Simulation summary

molybdenum monophosphide (space group P-6m2), Mn diffusion by exchange with a vacancy, substituting for P, as a complex with a vacant P site | r2SCAN (remark: not checked against measurements) | solute–vacancy binding enthalpy at 0 K (positive when the pair is bound): 0.01 eV
RuAl (space group Pm-3m), Be migration by the vacancy mechanism, on Al's site, paired with a vacancy of Al | RPBE on r2SCAN geometries (remark: not checked against measurements; the vacancy wasn't relaxed in its final electronic state; in the lowest pair an atom of Ru has filled the Al vacancy and left its own site empty) | solute–vacancy binding enthalpy at 0 K (positive when the pair is bound): 0.06 eV
niobium(III) nitride (space group P-6m2), Li diffusion by exchange with a vacancy, substituting for Nb, as a complex with a vacant Nb site | RPBE on r2SCAN geometries (remark: not checked against measurements) | solute–vacancy binding enthalpy at 0 K (positive when the pair is bound): 0.55 eV
dipalladium silicide (space group P-62m), Y diffusion by exchange with a vacancy, substituting for Pd, as a complex with a vacant Pd site | optB86b-vdW on r2SCAN geometries (remark: not checked against measurements) | solute–vacancy binding enthalpy at 0 K (positive when the pair is bound): 0.21 eV